LAK on r2SCAN geometries gives an In atom (bonded to 6 O; to 5 O without the defect; 2.63 Å from the defect) at interstitial H (charge +1; as a hydroxyl; nearest metals In at 2.6 Å, Zn at 2.7 Å, In at 2.8 Å, Ga at 3.0 Å and In at 3.1 Å) in amorphous InGaZnO₄ with a low mass density of 5.53 g cm⁻³ (remark: such values missed their lab check, which had only other elements; a learned potential made the glass) a ¹¹⁵In NQCC (C_Q) of -278 MHz.